CuSr (R3̄m), +1.5% equibiaxial strain in (0001) by DFT-PBEsol → volume 30.2 Å³ per atom
AlLi₂ (Cmcm) by hybrid DFT (HSE06) → volume 16.5 Å³ per atom